RbIO4 in I41/a by G₀W₀@r²SCAN (with r²SCAN's spin-orbit coupling added) → computed smallest direct gap from G0W0 with spin-orbit coupling 6.08 eV, computed G₀W₀+SOC gap difference Eg(direct) − Eg(fundamental) 0.00 eV